| Formula | Space group | Method | Result |
|---|---|---|---|
| ordered W0.5Mo0.5Se2 | P-3m1 | r²SCAN+rVV10 | mean Bader basin volume (W) 14.2 Å³; mean Bader basin volume (Mo) 13.8 Å³; mean Bader basin volume (Se) 24.0 Å³ |
| Ni5SnGe | P4/mmm | r²SCAN | mean Bader basin volume (Ni) 12.2 Å³; mean Bader basin volume (Sn) 15.1 Å³; mean Bader basin volume (Ge) 13.6 Å³ |
| SrCo3Pd4O12 | Im-3 | r²SCAN+U | mean Bader basin volume (Sr) 14.7 Å³; mean Bader basin volume (Co) 9.2 Å³; mean Bader basin volume (Pd) 11.2 Å³; mean Bader basin volume (O) 10.6 Å³ |
| Fe5Pt | P4/mmm | r²SCAN | mean Bader basin volume (Fe) 11.4 Å³; mean Bader basin volume (Pt) 18.1 Å³ |
| VCrP | Ima2 | r²SCAN | mean Bader basin volume (V) 9.6 Å³; mean Bader basin volume (Cr) 10.2 Å³; mean Bader basin volume (P) 15.9 Å³ |
| ZrPd6Ag | P4/mmm | r²SCAN | mean Bader basin volume (Zr) 12.3 Å³; mean Bader basin volume (Pd) 16.4 Å³; mean Bader basin volume (Ag) 15.2 Å³ |
| Ca6ZnGa | I4/mmm | r²SCAN | mean Bader basin volume (Ca) 28.3 Å³; mean Bader basin volume (Zn) 46.3 Å³; mean Bader basin volume (Ga) 49.6 Å³ |
| Ca2NiIrSn4 | Amm2 | r²SCAN | mean Bader basin volume (Ca) 14.1 Å³; mean Bader basin volume (Ni) 17.6 Å³; mean Bader basin volume (Ir) 26.2 Å³; mean Bader basin volume (Sn) 25.9 Å³ |
| YAuS2 | P6_3/mmc | r²SCAN+rVV10 | mean Bader basin volume (Y) 14.5 Å³; mean Bader basin volume (Au) 32.9 Å³; mean Bader basin volume (S) 28.9 Å³ |
| Cu2Fe5(PO4)6 | P-1 | r²SCAN+U | mean Bader basin volume (Cu) 10.4 Å³; mean Bader basin volume (Fe) 8.1 Å³; mean Bader basin volume (P) 2.8 Å³; mean Bader basin volume (O) 13.7 Å³ |
| NpPd5Al2 | I4/mmm | r²SCAN | mean Bader basin volume (Np) 18.9 Å³; mean Bader basin volume (Pd) 19.7 Å³; mean Bader basin volume (Al) 5.9 Å³ |
| Y8Cu2S | C2/m | r²SCAN | mean Bader basin volume (Y) 25.9 Å³; mean Bader basin volume (Cu) 34.0 Å³; mean Bader basin volume (S) 27.1 Å³ |
| Cr2MnZn | P4mm | r²SCAN | mean Bader basin volume (Cr) 13.6 Å³; mean Bader basin volume (Mn) 13.7 Å³; mean Bader basin volume (Zn) 15.4 Å³ |
| Cs2RbCo(CN)6 | P21/c | r²SCAN | mean Bader basin volume (Cs) 40.2 Å³; mean Bader basin volume (Rb) 28.0 Å³; mean Bader basin volume (Co) 7.7 Å³; mean Bader basin volume (C) 10.7 Å³; mean Bader basin volume (N) 24.5 Å³ |
| HeAs2O3 | Fd-3m | r²SCAN+rVV10 | mean Bader basin volume (He) 10.1 Å³; mean Bader basin volume (As) 17.4 Å³; mean Bader basin volume (O) 14.0 Å³ |
| PdAu6Zn8 | R-3 | r²SCAN | mean Bader basin volume (Pd) 18.1 Å³; mean Bader basin volume (Au) 22.2 Å³; mean Bader basin volume (Zn) 13.6 Å³ |
| ordered Cd0.5Zn0.5O | Cmc2_1 | r²SCAN | mean Bader basin volume (Cd) 14.9 Å³; mean Bader basin volume (Zn) 10.7 Å³; mean Bader basin volume (O) 13.0 Å³ |
| CuSn2TeS3 | R-3m | r²SCAN+rVV10 | mean Bader basin volume (Cu) 14.4 Å³; mean Bader basin volume (Sn) 18.0 Å³; mean Bader basin volume (Te) 40.2 Å³; mean Bader basin volume (S) 26.0 Å³ |
| Ti4BN2 | Cmcm | r²SCAN | mean Bader basin volume (Ti) 9.5 Å³; mean Bader basin volume (B) 16.0 Å³; mean Bader basin volume (N) 11.3 Å³ |
| Y3Au7Sn3 | P6_3/m | r²SCAN | mean Bader basin volume (Y) 15.2 Å³; mean Bader basin volume (Au) 23.4 Å³; mean Bader basin volume (Sn) 22.4 Å³ |
| MgPtAs | F-43m | r²SCAN | mean Bader basin volume (Mg) 5.8 Å³; mean Bader basin volume (Pt) 27.3 Å³; mean Bader basin volume (As) 22.5 Å³ |
| La3YPd12 | P4/mmm | r²SCAN | mean Bader basin volume (La) 18.0 Å³; mean Bader basin volume (Y) 13.4 Å³; mean Bader basin volume (Pd) 18.6 Å³ |
| WGa12Al6 | R-3 | r²SCAN | mean Bader basin volume (W) 26.5 Å³; mean Bader basin volume (Ga) 20.1 Å³; mean Bader basin volume (Al) 11.3 Å³ |
| BaYPdTe3 | Cmcm | r²SCAN+rVV10 | mean Bader basin volume (Ba) 27.6 Å³; mean Bader basin volume (Y) 16.0 Å³; mean Bader basin volume (Pd) 22.5 Å³; mean Bader basin volume (Te) 39.3 Å³ |